monoclinic MoAl4(001) surface (space group Cm), terminated by Mo over 2 Al and, on the other side, terminated by 2 Al over Al / r2SCAN meta-GGA / mean E_surf: 1.71 J m⁻² / half the trace of the mean surface stress tensor (tensile positive): 1.0 N/m
hexagonal CaAgP(11-21) surface (space group P-62m), terminated by AgP over Ca and, on the other side, terminated by 2 P over 2 Ca / r2SCAN meta-GGA / mean E_surf: 0.90 J m⁻² / half the trace of the mean surface stress tensor (tensile positive): 0.8 N/m
monoclinic AgInSeS(11-1) surface (space group Cc), terminated by Ag over S and, on the other side, terminated by Se over In / r²SCAN+rVV10 / mean E_surf: 0.50 J m⁻² / half the trace of the mean surface stress tensor (tensile positive): 0.1 N/m
monoclinic Ni3Ge4(100) surface (space group C2/m), terminated by Ge over Ni / r2SCAN meta-GGA / mean E_surf: 1.30 J m⁻² / half the trace of the mean surface stress tensor (tensile positive): 0.0 N/m
rhombohedral YCo3(0001) surface (space group R-3m), terminated by Co over Y and, on the other side, terminated by Y over 3 Co / r2SCAN meta-GGA / mean E_surf: 1.59 J m⁻² / half the trace of the mean surface stress tensor (tensile positive): 3.0 N/m
Co5PtS8 (space group F-43m), (100) surface, ending in half a plane of Co over 2 S / r2SCAN meta-GGA / mean E_surf: 0.83 J m⁻² / half the trace of the mean surface stress tensor (tensile positive): -1.2 N/m
BaPd3Cu2 (space group P6/mmm), (10-11) surface, ending in Cu over Pd and, on the other side, ending in BaPd2 over Cu / r2SCAN meta-GGA / mean E_surf: 1.34 J m⁻² / half the trace of the mean surface stress tensor (tensile positive): 1.0 N/m
orthorhombic RuAl6(001) surface (space group Cmcm), terminated by a half-occupied layer of Al over 2 Al and, on the other side, terminated by a half-occupied layer of Al over RuAl2 / r2SCAN meta-GGA / mean E_surf: 1.36 J m⁻² / half the trace of the mean surface stress tensor (tensile positive): 1.4 N/m
orthorhombic HfTi3N4(010) surface (space group Cmmm), terminated by Ti2N2 over HfTiN2 and, on the other side, terminated by HfTiN2 over Ti2N2 / r2SCAN meta-GGA / mean E_surf: 1.53 J m⁻² / half the trace of the mean surface stress tensor (tensile positive): 3.8 N/m
rhombohedral HgCdTeS(01-12) surface (space group R3m), terminated by a half-occupied layer of Cd over Hg and, on the other side, terminated by a half-occupied layer of Cd over TeS / r²SCAN+rVV10 / mean E_surf: 0.40 J m⁻² / half the trace of the mean surface stress tensor (tensile positive): 0.4 N/m
KEuCu2Te4 (space group P4mm), (101) surface, ending in Te over Cu and, on the other side, ending in Te over Te and Cu / r²SCAN+rVV10 / mean E_surf: 0.45 J m⁻² / half the trace of the mean surface stress tensor (tensile positive): 0.8 N/m
tetragonal AgIn3Sb2Te2(101) surface (space group P-4m2), terminated by Sb over In and Te and, on the other side, terminated by In over Sb and Ag / r²SCAN+rVV10 / mean E_surf: 0.59 J m⁻² / half the trace of the mean surface stress tensor (tensile positive): 0.3 N/m